Q: What does r²SCAN+U give for MgCrTi2O6 (P1)?
A: The total magnetic moment per atom is 0.00 μB per atom.